Simulation summary

According to r2SCAN+SOC, holes in Ba3CaGe2O6 (P-3m1) has a Seebeck coefficient S at T = 900 K and doping concentration 1e+18 cm⁻³ of 673 μV K⁻¹, a Seebeck coefficient S at T = 900 K and doping concentration 1e+19 cm⁻³ of 475 μV K⁻¹, a Seebeck coefficient S at T = 900 K and doping concentration 1e+20 cm⁻³ of 282 μV K⁻¹ and a Seebeck coefficient S at T = 900 K and doping concentration 1e+21 cm⁻³ of 119 μV K⁻¹.

At the r2SCAN+SOC level, electrons in MgZn2O3 (P-3m1) shows a Seebeck coefficient S at T = 300 K and doping concentration 1e+18 cm⁻³ of -327 μV K⁻¹, a Seebeck coefficient S at T = 300 K and doping concentration 1e+19 cm⁻³ of -147 μV K⁻¹ and a Seebeck coefficient S at T = 300 K and doping concentration 1e+20 cm⁻³ of -39 μV K⁻¹.

At the DFT-r2SCAN level, YSi3 (I4/mmm) shows a Drude plasma energy of 4.2 eV, a root mean square electron velocity on the Fermi surface of 0.59 ×10⁶ m/s, an ω_log of 20 meV, an α²F(ω)/ω-weighted RMS phonon energy of 24 meV, an Eliashberg function moment 2∫ω α²F(ω) dω of 370 meV² and a phonon energy at 50% of the integrated e-ph coupling strength λ of 20 meV.

At the DFT-r2SCAN level, BeZnSi2As4 (I-4) shows a highest longitudinal piezoelectric constant e of 0.16 C/m2, a max. longitudinal piezo coefficient d of 1.1 pC/N, a largest shear piezoelectric strain coefficient of 2.2 pC/N, an absolute value of the hydrostatic piezoelectric modulus dh of 0.0 pC/N, a highest longitudinal piezoelectric coefficient g of 11.2 mV m/N and a highest electromechanical coupling constant K² (thickness mode) of 0.1 %.

At the r2SCAN+U level, FeCoNiF6 (P42nm) (at 300 kelvin) shows a cubic force at classical thermal amplitudes (% of harmonic) of 22, a Γ_4ph as a percentage of Γ_total for heat-carrying phonons of 11 and a Wigner coherence term as a percentage of total κL of 7.

According to DFT-r2SCAN, GeB3 (Imma) has an average vibrational frequency of the germanium atoms of 204 1/cm and an average vibrational frequency of the boron atoms of 698 1/cm.

At the r2SCAN+SOC level, mobile electrons in magnesium orthogermanate (Mg2GeO4) (Pnma) shows a Seebeck coefficient S at T = 900 K and doping concentration 1e+18 cm⁻³ of -521 μV K⁻¹, a Seebeck coefficient S at T = 900 K and doping concentration 1e+19 cm⁻³ of -325 μV K⁻¹ and a Seebeck coefficient S at T = 900 K and doping concentration 1e+20 cm⁻³ of -147 μV K⁻¹.

According to HSE06+SOC, hole transport in ZnCd2Se3 (Imm2) has a Seebeck coefficient S at T = 300 K and doping concentration 1e+18 cm⁻³ of 474 μV K⁻¹, a Seebeck coefficient S at T = 300 K and doping concentration 1e+19 cm⁻³ of 286 μV K⁻¹, a Seebeck coefficient S at T = 300 K and doping concentration 1e+20 cm⁻³ of 132 μV K⁻¹ and a Seebeck coefficient S at T = 300 K and doping concentration 1e+21 cm⁻³ of 45 μV K⁻¹.

At the r2SCAN+rVV10 level, ZrSiTe4 (Cmc21) shows a single-axis rms displacement u_rms (Zr, 298 K) of 0.088 Å, a single-axis rms displacement u_rms (Si, 298 K) of 0.100 Å and a single-axis rms displacement u_rms (Te, 298 K) of 0.104 Å.

According to DFT-r2SCAN, TiGa2O5 (P21) has a theoretical smallest valence-to-conduction band separation at the same k-point of 3.59 eV.

According to DFT-r2SCAN, ScBiCa2O6 (P21/c) (at 600 kelvin) has a cubic force at classical thermal amplitudes (% of harmonic) of 23, a Γ_4ph as a percentage of Γ_total for heat-carrying phonons of 18 and a Wigner coherence term as a percentage of total κL of 31.

According to r2SCAN+rVV10, Sb2TeS5 (Cmcm) has a Te–S nearest-neighbor distance of 2.36 Å and a Sb–S nearest-neighbor distance of 2.46 Å.